DFT results

With LDA, we obtain for the (11-20) facet of trigonal Zn₄S₃Se (P3m1) (5.7 Å film) a mean distance to the closest neighbouring atom of 2.261 Å, a geometric slab thickness excluding atomic radii of 4.290 Å and a minimum nearest-neighbour distance of 2.217 Å.
Calculations on the (110) surface of YScInN3 (I4mm) (7.1 Å film) with PBE yield a mean distance to the closest neighbouring atom of 2.255 Å, a geometric slab thickness excluding atomic radii of 4.822 Å and a minimum nearest-neighbour distance of 2.161 Å.
With PBE, we obtain for the (1 0 0) facet of rhombohedral Hf₅C₂N₃ (R-3m) (11.2 Å film) a mean distance to the closest neighbouring atom of 2.183 Å, a geometric slab thickness excluding atomic radii of 10.18 Å and a minimum nearest-neighbour distance of 2.005 Å.
With PBEsol, we obtain for the (1 1 0) facet of orthorhombic TiSiGe (F222) (4.2 Å film) a mean distance to the closest neighbouring atom of 2.502 Å, a geometric slab thickness excluding atomic radii of 3.230 Å and a minimum nearest-neighbour distance of 2.496 Å.
With PBE+D3(BJ), we obtain for a sheet of CuSnO2 (P4mm) (2 layers) a mean distance to the closest neighbouring atom of 2.024 Å, a vertical distance between the top and bottom atoms of 5.922 Å and a mean spacing of neighbouring layers of 4.367 Å.
With PBEsol, we obtain for the (1 0 0) facet of orthorhombic TiNiSi (Pnma) (12.2 Å film) a mean distance to the closest neighbouring atom of 2.360 Å, a geometric slab thickness excluding atomic radii of 11.84 Å and a minimum nearest-neighbour distance of 2.215 Å.
Calculations on the (11-20) facet of rhombohedral LiVO₂ (R-3m) (4.1 Å film) with PBEsol yield a mean distance to the closest neighbouring atom of 1.915 Å, a geometric slab thickness excluding atomic radii of 2.814 Å and a minimum nearest-neighbour distance of 1.882 Å.
With PBEsol, we obtain for a (001) thin film of iron monosilicide (about 9 Å thick, with Pd for the outermost Fe) (remark: doubtful) a mean distance to the closest neighbouring atom of 2.296 Å, a vertical distance between the top and bottom atoms of 7.787 Å and a distance from a substituent to the closest unsubstituted atom of the slab of 2.350 Å.
With PBE+D3(BJ), we obtain for a sheet of VSn2S6 (C2/m) (1 layer) a mean distance to the closest neighbouring atom of 2.467 Å, a vertical distance between the top and bottom atoms of 3.037 Å, a cell parameter a of 3.518 Å and a b lattice parameter of 18.79 Å.
Calculations on the (11-20) surface of 2H-CuAlO2 (P63/mmc) (5.7 Å film) with PBEsol yield a mean distance to the closest neighbouring atom of 1.817 Å, a geometric slab thickness excluding atomic radii of 4.435 Å and a minimum nearest-neighbour distance of 1.772 Å.
With PBE, we obtain for the (1 1 0) facet of orthorhombic HfTiSi₄ (F222) (6.4 Å film) a mean distance to the closest neighbouring atom of 2.488 Å, a geometric slab thickness excluding atomic radii of 5.737 Å and a minimum nearest-neighbour distance of 2.401 Å.
Calculations on the (11-20) facet of trigonal InGaSb₂ (P3m1) (4.5 Å film) with PBEsol yield a mean distance to the closest neighbouring atom of 2.649 Å, a geometric slab thickness excluding atomic radii of 3.027 Å and a minimum nearest-neighbour distance of 2.605 Å.
Calculations on the (0 0 1) facet of tetragonal TiAu₄ (I4/m) (4.0 Å film) with PBEsol yield a mean distance to the closest neighbouring atom of 2.659 Å, a geometric slab thickness excluding atomic radii of 2.106 Å and a minimum nearest-neighbour distance of 2.659 Å.
With r²SCAN, we obtain for the (0001) facet of alpha-quartz beryllium fluoride (7.0 Å film) (remark: doubtful) a mean distance to the closest neighbouring atom of 1.488 Å, a geometric slab thickness excluding atomic radii of 6.109 Å and a minimum nearest-neighbour distance of 1.401 Å.
Calculations on the (100) surface of PdNiSi2 (Pmn21) (6.8 Å film) with PBEsol yield a mean distance to the closest neighbouring atom of 2.282 Å, a geometric slab thickness excluding atomic radii of 4.990 Å and a minimum nearest-neighbour distance of 2.210 Å.
Calculations on the (001) surface of rock-salt HfN (Fm-3m) (11.2 Å film) with PBEsol yield a mean distance to the closest neighbouring atom of 2.207 Å, a geometric slab thickness excluding atomic radii of 9.154 Å and a minimum nearest-neighbour distance of 2.148 Å.